MgHg3Te4 (P-43m), F interstitial; r2SCAN+rVV10 (remark: may include the filling of a band); F–host binding energy for a single guest atom: 2.65 eV
V8C7 (P4332), F interstitial; PBEsol; F–host binding energy for a single guest atom: 2.33 eV; relaxation volume Ω_rel of an interstitial fluorine atom: 5.2 Å^3; net cell magnetic moment change ΔM for one added F atom: 0.00 μB
α-MgPd3 (I4/mmm), interstitial F; r2SCAN; F–host binding energy for a single guest atom: 1.01 eV; relaxation volume Ω_rel of an interstitial fluorine atom: 13.2 Å^3; net cell magnetic moment change ΔM for one added F atom: 2.75 μB
Ti2InN (P63/mmc), F interstitial; r2SCAN (remark: with a doubt in its output); F–host binding energy for a single guest atom: 2.19 eV
Cu13Ge2 (P-1), F interstitial; r2SCAN; F–host binding energy for a single guest atom: 0.63 eV; relaxation volume Ω_rel of an interstitial fluorine atom: 16.1 Å^3; net cell magnetic moment change ΔM for one added F atom: 0.00 μB
Y5Zr3N8 (R-3m), interstitial F; r2SCAN; F–host binding energy for a single guest atom: 2.45 eV; relaxation volume Ω_rel of an interstitial fluorine atom: 11.4 Å^3; net cell magnetic moment change ΔM for one added F atom: 0.00 μB
CdZn3Te4 (P-43m), F interstitial; r2SCAN+rVV10 (remark: may include the filling of a band); F–host binding energy for a single guest atom: 1.96 eV
YTa2N4 (Cmcm), interstitial F; r2SCAN; F–host binding energy for a single guest atom: 0.67 eV; relaxation volume Ω_rel of an interstitial fluorine atom: 11.0 Å^3; net cell magnetic moment change ΔM for one added F atom: 0.00 μB